* AsGa3In2P4 (Cm, monoclinic), neutral v_In center (next to 4 P), 30-atom cell: WC computed widest band gap in the vicinity of the Fermi level 0.761 eV, computed gap between the highest occupied and lowest unoccupied levels 0.000 eV
* Bi2InSe4Cl (C2/m), neutral Se vacancy (next to 1 Bi and 2 In), 24-atom cell: DFT-HSE06 (remark: doubtful) computed widest band gap in the vicinity of the Fermi level 1.498 eV, computed gap between the highest occupied and lowest unoccupied levels 0.000 eV